Computed values

formula & symmetry & case & theory & remark & result \\
\hline
hydroxylated α-cristobalite SiO$_{2}$(101) (single silanols, 4.9 OH/nm²) & - & band of the bend of OH bonded to Si (mixed with the Si-O stretch of OH bonded to Si; motion of the slab's own bonds; the higher in wavenumber of 2 such; 4 modes per cell) at the reacting site before the step O-SiMe3* + AlCl3 → O-AlCl2* + SiMe3Cl (earlier: SiMe3(NMe2) binds at O-H and loses NMe2 as HNMe2), 1.6 nm² surface cell & r2SCAN+rVV10 & such values missed their lab check in r2SCAN+rVV10 & intensity-weighted band centre (harmonic) 983 1/cm \\
zinc-blende ZnS(110), with one H2S for each top Zn, a third of them split into SH and H & - & band of the S-H stretch of hydrogen-bonded SH2 bonded to Zn (the higher in wavenumber of 2 such; one mode per cell) at the reacting site before the step S-H* + MoO2Cl2 → S-MoO2Cl* + HCl, 1.2 nm² cell & rev-vdW-DF2 & - & vibrational frequency in the harmonic approximation 2150 1/cm \\
rutile GeO2 & P42/mnm & Al on Ge's site next to interstitial H, charge 0, C1 symmetry, local vibrational mode: the 2nd highest of 4, a bend or wag of H across its bond to O & HSE06 at r2SCAN's lattice & - & vibrational frequency in the harmonic approximation 1253 1/cm \\
ZnTe & F-43m & Cl on Te's site next to P on Te's site, charge 0, Cs symmetry, local vibrational mode: the 2nd highest of 9 & DFT-r2SCAN & - & vibrational frequency in the harmonic approximation 347 1/cm; harmonic vibrational frequency (64-site supercell, single k-point) 346 1/cm \\
amorphous InGaZnO$_{4}$ with 6.9 OH/nm² & - & band of the O-H stretch of hydrogen-bonded OH bonded to Al and In (one mode per cell) at the reacting site before the step O-H* + O-AlCl2* → (O)2AlCl* + HCl (earlier: AlCl3 monomer binds at O-H and loses Cl as HCl), 1.2 nm² surface cell & r2SCAN+rVV10 & such values missed their lab check in r2SCAN+rVV10; one small patch, and a learned potential made the glass; other bonds also changed, which the equation doesn't show & vibrational frequency in the harmonic approximation 3058 1/cm; ν̃_harm with H replaced by ²H 2230 1/cm \\
AlN(10-10) slab with a single H adsorbed on every top-layer N and a single NH$_{2}$ on every top-layer Al & - & band of the bend of NH bonded to Al and Hf (mixed with the Al-N stretch of NH2 bonded to Al; the higher in wavenumber of 2 such; one mode per cell) at the reacting site after the step N-H* + N-Hf(NH2)3* → (N)2Hf(NH2)2* + NH3 (earlier: HfCl4 binds at N-H and loses Cl as HCl, then NH3 replaces the grafted group's Cl with NH2, releasing HCl (three times)), 0.9 nm² surface cell & rev-vdW-DF2 & the product may have lower forms & vibrational frequency in the harmonic approximation 702 1/cm \\
GaN & - & Mn-P pair (Mn$_\text{Ga}$–P$_\text{N}$), charge +1, Cs but nearly C3v symmetry, local vibrational mode: the highest of 3, mainly a stretch of Mn-P, in a phonon gap & PBEsol at r2SCAN's lattice & its lab check passed, but had no case like this & vibrational frequency in the harmonic approximation 449 1/cm \\
clean Ru(0001) & - & band of the rock of CH3 bonded to Al (mixed with the Al-C stretch of CH3 bonded to Al; the higher in wavenumber of 2 such; one mode per cell) at the reacting site after the step AlMe3 → AlMe2* + Me*, 1.0 nm² surface cell & rev-vdW-DF2 & such values missed their lab check in r2SCAN+rVV10; the product may have lower forms & vibrational frequency in the harmonic approximation 665 1/cm \\